First-principles data

| Compound | Symmetry | Functional | Enthalpy of formation [eV/atom] |
|---|---|---|---|
| LaNi2Al | R-3m, no. 166 | r2SCAN | -0.50 |
| CsYCoSe3 | Cmcm, no. 63 | r²SCAN+rVV10 | -1.47 |
| Li4CrPo3O12 | P2, no. 3 | r2SCAN | -1.42 |
| SrRh6Ge3Si | P-6m2 | r2SCAN | -0.77 |
| Cu9Ta16O48 | Fmmm, no. 69 | r2SCAN | -2.54 |
| Sr3Po2Se | P-3m1 | r²SCAN+rVV10 | -1.95 |
| NaLiTl2F8 | P2/m, no. 10 | r2SCAN | -2.37 |
| K3Mg2US6 | C2/m, no. 12 | r2SCAN | -1.66 |